With r²SCAN, we obtain for a neutral N-site vacancy (V_{N}) in trigonal ZrMgN2 [P3m1, #156] (μ_N at the N-rich limit) a ΔE_f of 4.11 eV.

With r²SCAN, we obtain for a neutral Si vacancy in HfSiO4 [I41/amd] a vacancy-induced change in total magnetic moment of 0.00 Bohr magnetons.

Calculations on tetragonal InSc [P4/mmm, #123] with r²SCAN yield an average volume per atom of 22.3 Å³/atom.

Calculations on trigonal Sn2Sb2Te5 [P-3m1, #164] with r2SCAN+rVV10 yield a rigidity modulus of 24 GPa and a Young's modulus of elasticity of 58 GPa.

Calculations on orthorhombic V16PdBi15O64 [Imm2, #44] with r²SCAN yield a formation energy from the elements of -2.06 eV atom⁻¹.

With r²SCAN, we obtain for the (111) surface of Ba3Ge5 [Cmcm] a ΔE_ads of undissociated CO2 at the r²SCAN level of -1.87 eV.

Calculations on rhombohedral BiTmO3 [R3c, #161] with HSE (remark: 4f moments left out) yield a total magnetic moment per atom of 0.00 μB/atom.

With RPBE, we obtain for the (112) tetragonal Pb2InZnBa surface [I4mm, #107] (remark: relaxed again to a volume 8% larger than its try's) an E_ad of H using RPBE of 0.19 eV, a RPBE E_ad(OH) of -0.54 eV and an E_ads(H) − E_ads(OH) (RPBE) of 0.73 eV.

With HSE06+D3, we obtain for rhombohedral ZnC2Se2O6F6 [R-3, #148] a total magnetic moment per atom of 0.00 μB/atom.

Calculations on hexagonal NbN [P-62m, #189] with r²SCAN yield a total magnetic moment per atom of 0.00 μB/atom.

Calculations on orthorhombic NbRuO4 [Cmmm, #65] with r2SCAN, for its lowest face yield a surface energy γ of 0.88 J/m^2 and a WF of 5.08 eV.

With a hydrogen-like model (on r2SCAN+rVV10's band mass), we obtain for an interstitial F atom (F_{i}) in tetragonal In3AgAs2Te2 [P-4m2, #115] (remark: a hydrogen-like estimate) an acceptor level position above E_v of 0.04 eV and an ionization energy of the deepest defect level, measured from the nearer band edge of 0.04 eV.

With r2SCAN+U, we obtain for monoclinic Fe6ZnPbCa8Si16O48 [C2, #5] (remark: the magnetic order is undecided) a site magnetic moment (max.) of 3.50 Bohr magnetons, a net magnetization of 0.10 T and a min(E_non-FM) − E_FM of -1 meV per magnetic atom.

Calculations on monoclinic Pd13Fe [C2/m, #12] with r²SCAN yield an average volume per atom of 15.2 Å³/atom.

Measurements on InSe (hexagonal layered) find a smallest direct gap of 1.4 eV. Measurements on InSe (phase not stated) find a band gap of 1.2 eV (direct, bulk). Calculations on orthorhombic InSe [Pnnm, #58] with HSE yield a calculated smallest direct gap of 2.01 eV and a calculated energy gap including spin-orbit interaction of 1.58 eV.

With r2SCAN+rVV10, we obtain for tetragonal CdAs4 [P4_12_12, #92] (elements: metals) a minimum site-exchange energy of two unlike atoms of 1.86 eV.

With r2SCAN+rVV10, we obtain for the (001) tetragonal Ag2TeF6 surface [P4_2/mnm, #136] (remark: the crystal distorts in a learned potential) an electron affinity (semilocal DFT) of 3.32 eV and a depth of the valence band maximum below the vacuum level in semilocal DFT of 6.15 eV.

With r2SCAN+rVV10, we obtain for Sc10Tl3Sb3 [P-62m] a formation energy from the elements of -0.71 eV atom⁻¹.

Calculations on Zn2AuAlS4 [I-42m] with GGA-PBEsol yield a total magnetic moment per atom of 0.00 μB/atom.

With r2SCAN+rVV10, against HSE06's band edges, we obtain for a N atom occupying a S lattice site (N_{S}) in trigonal MoSeS [P-3m1, #164] an acceptor level position above E_v of 0.21 eV, an ionization energy of the deepest defect level, measured from the nearer band edge of 0.21 eV, a defect emission peak energy of 1.04 eV and a classical barrier for nonradiative carrier capture of 5.75 eV.

Calculations on a F atom occupying a S lattice site (F_{S}) in hexagonal MoS2 [P6_3/mmc, #194] with the study of a defect in HSE06 (with r2SCAN+rVV10's lattice and size correction) yield a HSE06 donor charge transition level below the conduction band minimum of 0.89 eV, an E_A − E_VBM of the defect (HSE06) of 1.41 eV and a HSE06 depth of the defect's deepest level from the nearer band edge of 0.55 eV.

With r²SCAN, we obtain for trigonal ordered Mg0.5Zn0.5O [P3m1, #156] a formation energy from the elements of -2.25 eV atom⁻¹.

With r2SCAN+D4, we obtain for Ti3Te2 [I4/mmm] a compression modulus of 45 GPa.

With r2SCAN+rVV10, we obtain for orthorhombic SrTeO4 [Pbcn, #60] an average electron effective mass of 0.55 m0.